PBEsol predicts that BaLiTeF (P4/nmm) has a C13 of 29.65 GPa, a C33 of 44.10 GPa, a C44 of 29.94 GPa, a ν (Hill average) of 0.256, a longitudinal acoustic velocity (polycrystalline average) of 3.684 km/s and a transverse acoustic velocity vT in polycrystalline form of 2.110 km/s.

PW91 gives ScInO₃ (R3c) a C13 of 104.5 GPa, a C33 of 214.5 GPa, a C44 of 66.26 GPa, a ν (Hill average) of 0.315, a longitudinal acoustic velocity (polycrystalline average) of 6.774 km/s and a transverse acoustic velocity vT in polycrystalline form of 3.519 km/s.